DFT results

Task: estimate the r²SCAN result for N on O's site next to S on O's site in monoclinic HfO2 (P21/c) (in its lowest form at each charge) (remark: not checked against measurements).
Answer: relaxation volume for q = -1, EF at the VBM 6.5 Å3, relaxation volume for q = -1, EF at the CBM 5.7 Å3, sensitivity of the defect formation energy to biaxial tensile strain in the (001) plane, charge state -1, electron chemical potential at the VBM -327 meV/% and strain derivative of the defect formation energy under uniaxial tension along [100], charge state -1, Fermi level at the VBM -68 meV/%

Q: What does HSE give for a vacant Si site complexed with a P-for-Si substitution in 4H-CSi (most stable geometry for each charge state) (remark: the spin is unsure; not checked against measurements)?
A: The relaxation volume in charge state 0 is -0.3 Å3, the dE_f/dε for biaxial strain in the (001) plane, tension positive, q = 0 is 15 meV/%, the lowest slope of formation energy vs. tensile strain among defect orientations, uniaxial stress along [100], charge 0 is 1 meV/% and the strain derivative of the defect formation energy for uniaxial stress along [100] (tensile strain positive), charge state 0, maximum over defect orientations is 8 meV/%.

Task: estimate the HSE result for Cl on O's site next to Ge on Al's site in α-Al2O3 (R-3c) (in its lowest form at each charge) (remark: not checked against measurements).
Answer: relaxation volume for q = -1, EF at the VBM 25.3 Å3 and relaxation volume for q = -1, EF at the CBM 17.1 Å3

Task: estimate the HSEsol result for a Sn-for-Si substitution complexed with a Mg-for-Si substitution in quartz (O2Si) (No. 154) (most stable geometry for each charge state) (remark: not checked against measurements).
Answer: relaxation volume for q = -1, EF at the VBM 15.4 Å3 and relaxation volume for q = -1, EF at the CBM -1.2 Å3

Q: What does r²SCAN give for a substitutional S atom complexed with a substitutional Al atom in diamond cubic Si (most stable geometry for each charge state)?
A: The relaxation volume for q = +1, EF at the VBM is 3.8 Å3, the relaxation volume for q = +1, EF at the CBM is 1.0 Å3, the sensitivity of the defect formation energy to biaxial tensile strain in the (001) plane, charge state +1, electron chemical potential at the VBM is -29 meV/%, the strain derivative of the defect formation energy for uniaxial stress along [110] (tensile strain positive), charge state +1, EF at the VBM, minimum over defect orientations is -17 meV/% and the max ∂E_form/∂ε for [110] uniaxial stress, tension positive, maximum taken over orientations, charge state q = +1, εF = VBM is -10 meV/%.

Q: What does HSE give for Co on Hf's site in HfSiO4 (I41/amd) (in its lowest form at each charge) (remark: not checked against measurements)?
A: The relaxation volume in charge state 0 is -3.1 Å3.

Q: What does r²SCAN give for a B interstitial in sphalerite (SZn) (most stable configuration on the diffusion path) (remark: a rival form or path lies close; not checked against measurements)?
A: The relaxation volume for q = +3, EF at the VBM is 39.9 Å3 and the relaxation volume for q = +3, EF at the CBM is 68.0 Å3.

Task: estimate the HSE result for a Li-for-Al substitution complexed with a Hf-for-Al substitution in 2H-AlN (most stable geometry for each charge state) (remark: not checked against measurements).
Answer: relaxation volume for q = +1, EF at the VBM 11.1 Å3, relaxation volume for q = +1, EF at the CBM 18.1 Å3, sensitivity of the defect formation energy to biaxial tensile strain in the (001) plane, charge state +1, electron chemical potential at the VBM -222 meV/%, strain derivative of the defect formation energy for uniaxial stress along [100] (tensile strain positive), charge state +1, EF at the VBM, minimum over defect orientations -80 meV/% and max ∂E_form/∂ε for [100] uniaxial stress, tension positive, maximum taken over orientations, charge state q = +1, εF = VBM -76 meV/%

Q: What does HSE give for a N self-interstitial complexed with a Sc-for-Ga substitution in wurtzite GaN (most stable geometry for each charge state) (remark: not checked against measurements)?
A: The relaxation volume in charge state 0 is 15.8 Å3, the dE_f/dε for biaxial strain in the (001) plane, tension positive, q = 0 is -382 meV/%, the lowest slope of formation energy vs. tensile strain among defect orientations, uniaxial stress along [100], charge 0 is -165 meV/% and the strain derivative of the defect formation energy for uniaxial stress along [100] (tensile strain positive), charge state 0, maximum over defect orientations is -62 meV/%.

Q: What does r²SCAN give for an Ag interstitial in rutile GeO2 (most stable configuration on the diffusion path) (remark: a rival form or path lies close; not checked against measurements)?
A: The relaxation volume for q = +1, EF at the VBM is 21.2 Å3 and the relaxation volume for q = +1, EF at the CBM is 29.4 Å3.